3R-WSe2 in R3m (+0.5% (0001) biaxial strain) was studied in vdW-DF2, where its computed electronic band gap equals 0.9 eV. Measurements on unstrained WSe2 (2H) find a band gap of 1.2 eV (indirect, bulk). Within hybrid DFT (HSE06), Sn2Si2CGe3 in Amm2 (at p = 2 GPa) is found to have a lowest zone-center optical phonon frequency (negative if imaginary) of 46.38 1/cm.